Calculated properties

cubic Cs2LuAgBr6 (Fm-3m, No. 225) / HSE06 / density 4.773 g/cm³ / mean distance to the nearest neighbour 3.009 Å / lattice constant a 11.27 Å / mean distance from the Lu site to its 6 nearest neighbours 2.748 Å
tetragonal Na3TaS4 (I-42m, No. 121) / SevenNet-0 (machine-learned potential) / energy of formation -1.13 eV per atom
tetragonal In2PBi (I-42d, No. 122) / PBEsol / bulk modulus 48 GPa
hexagonal Ag3Si (P6_3/mmc, No. 194) / r²SCAN / density 8.756 g/cm³ / mean distance to the nearest neighbour 2.821 Å / lattice constant a 5.800 Å / lattice constant c 4.579 Å / mean distance from the Ag site to its 12 nearest neighbours 2.871 Å
monoclinic Ba2SrAl2As4 (C2/m, No. 12) / PBEsol (remark: doubtful: the gap is so narrow that the bands may be crossed or inverted) / computed smallest direct gap 0.148 eV
tetragonal NbTi3C2N2 (I4/mmm, No. 139), keeping the HfTi3C2N2 lattice / r²SCAN / resistivity from phonons at 300 K (in the basal plane) 27.41 μΩ cm / resistivity from phonons at 300 K (along c) 41.15 μΩ cm / electron-phonon coupling constant λ 0.808 / electrons' mean free path at 300 K 3.317 nm
tetragonal SrLi2O2 (I4_1/amd, No. 141) / HSE06 (remark: without LO-TO splitting) / top optical phonon 770 cm⁻¹
tetragonal Au2PdIn (I4/mmm, No. 139) / HSE06 / computed band gap 0.00 eV
orthorhombic Hf3TiC2N2 (Pmm2, No. 25) / r²SCAN / energy of formation -1.55 eV per atom
trigonal RaMgPH (P3m1, No. 156), keeping the RaMgAsH lattice / PBEsol (remark: without LO-TO splitting) / top optical phonon 930 cm⁻¹
CsRb2MnO4 (I-4) / r²SCAN / energy of formation -1.78 eV per atom
trigonal Hf2Ti2CN3 (P-3m1, No. 164), keeping the Hf2Zr2CN3 lattice / r²SCAN / resistivity from phonons at 300 K (in the basal plane) 91.54 μΩ cm / resistivity from phonons at 300 K (along c) 36.41 μΩ cm / electron-phonon coupling constant λ 0.844 / electrons' mean free path at 300 K 2.630 nm
tetragonal SrCa3S4 (P4/mmm, No. 123) / LDA / volume 22.8 Å³ per atom
Al3SnCu2 (Fmm2) / PBEsol / density of states within about 0.4 eV of the Fermi level 0.276 states/eV per atom / shear modulus (Hill average) 52.97 GPa / Young's modulus (Hill average) 135.3 GPa / highest zone-centre vibration of the computed cell 279.5 cm⁻¹ / energy of mixing from Al2Cu and Sn2Cu in the I4/mcm structure 38.58 meV/atom / Poisson's ratio (Hill average) 0.277
rhombohedral HgGa4P4Se (R3m, No. 160), biaxially strained by +1.5% in the (0001) plane, cell otherwise fixed / PBEsol / lowest optical phonon at the zone centre (negative if imaginary) 25.04 cm⁻¹
tetragonal Hg4SSeTe2 (I-42m, No. 121), uniaxial strain ∥ [110]: -1.2% / r²SCAN / mean transverse strain 0.433 %
orthorhombic Ga4AlP4Sb (Imm2, No. 44), -3% biaxial strain parallel to (001) / MACE-MPA-0 (machine-learned potential) / volume 21.7 Å³ per atom
trigonal Al4NP2Sb (P3m1, No. 156) / r²SCAN (remark: without LO-TO splitting) / top optical phonon 721 cm⁻¹
orthorhombic Ga2SSe2 (Imm2, No. 44) / PBEsol / static permittivity 11.1
rhombohedral Ir4Cu3 (R3, No. 146) / HSE06 / volume 13.2 Å³ per atom
monoclinic BaSr2CaTe4 (P2/m, No. 10) / DD-r2SCANH / computed smallest direct gap 2.941 eV
rhombohedral YInS2 (R-3m, No. 166) / PBEsol / energy of formation -1.43 eV per atom
tetragonal Zn2SSe (I-42d, No. 122) / PBEsol / lowest optical phonon at the zone centre (negative if imaginary) 75.84 cm⁻¹
orthorhombic BiPO4 (Cmcm, No. 63) / DD-RSH-CAM / computed smallest direct gap 6.803 eV
orthorhombic Al2PTaO8 (Cmmm, No. 65) / r²SCAN / volume 9.1 Å³ per atom
hexagonal V4GaC2P (P-6m2, No. 187) / HSE06 / computed band gap 0.00 eV
tetragonal SmIr2Ge2 (I4/mmm, No. 139) / HSEsol / density of states within about 0.2 eV of the Fermi level 0.363 states/eV per atom / spin polarisation near the Fermi level 41.78 % / largest spin moment on one atom 5.788 μB
monoclinic ScGaAl2N4 (Pm, No. 6), P = 4 GPa / r²SCAN / longest distance from Ga to its first shell of neighbours 1.983 Å / change in volume -2.069 %
MgO2 (Pa-3) / AM05 (remark: without LO-TO splitting) / top optical phonon 914 cm⁻¹
cubic Mn3ZnC (Pm-3m, No. 221), biaxially strained by +2.4% in the (110) plane, cell otherwise fixed / PBEsol (remark: doubtful) / energy relative to the unstrained cell 8.468 meV/atom
orthorhombic Mg2ZnSTe2 (Imm2, No. 44) / PBEsol+D3(BJ) / energy of formation -0.77 eV per atom
triclinic Zn9Al2Ga (P-1, No. 2) / vdW-DF3-opt1 (remark: doubtful: it includes the strain energy of another functional's geometry) / energy of mixing from Zn3Al and Zn3Ga in the C2/m structure 1.370 meV/atom